Calculated properties

Calculations on Sr2LaPaBi4 [P2/m] with r2SCAN+rVV10 yield an energy separation between the two highest valence bands of 0.04 eV.